Calculated properties

At the rev-vdW-DF2 level, SrMo2SiGeC in P4mm (remark: doubtful: it includes the strain energy of another functional's geometry) shows an alloy formation enthalpy from the P4/mmm parent compounds SrMo2Si2C and SrMo2Ge2C of -5.509 meV atom⁻¹.